Relaxed structures from a DFT study of the gas-phase protolysis Rh(OH)2Cl + H2O → Rh(OH)3 + HCl

They can include metastable forms and fragments. Learned potentials proposed many of the starting structures.

A free molecule (1 Cl, 2 H, 2 O and 1 Rh atoms, singlet), relaxed in ωB97X-D3(BJ):
6
pbc="F F F"
Rh -0.585 -0.049 -0.42
Cl 0.484 1.849 0.006
O -1.309 -0.372 1.214
H -0.802 0.029 1.939
O 0.653 -0.877 -1.459
H 1.56 -0.581 -1.279

A free molecule (1 Cl, 2 H, 2 O and 1 Rh atoms, triplet), relaxed in ωB97X-D3(BJ):
6
pbc="F F F"
Rh -0.036 -0.295 -0.064
Cl 0.235 1.849 0.404
O -1.093 -0.85 1.344
H -0.93 -0.537 2.244
O 0.926 -0.435 -1.632
H 0.899 0.267 -2.297

A free molecule (3 H, 3 O and 1 Rh atoms, triplet), relaxed in ωB97X-D3(BJ):
7
pbc="F F F"
Rh -0.445 -0.322 -0.032
O 1.073 0.693 0.385
H 1.278 1.256 -0.377
O 0.096 -1.286 -1.537
H 0.974 -1.689 -1.563
O -1.563 0.25 1.342
H -1.413 1.097 1.781

The reactants' complex (1 Cl, 4 H, 3 O and 1 Rh atoms, singlet), relaxed in ωB97X-D3(BJ):
9
pbc="F F F"
Rh 0.391 -0.555 0.006
Cl -1.56 -0.594 1.082
O 0.226 -2.257 -0.708
H -0.691 -2.562 -0.769
O 0.313 0.861 -1.239
H -0.461 0.758 -1.809
O 0.899 1.203 1.17
H 0.717 1.855 0.466
H 0.167 1.29 1.802
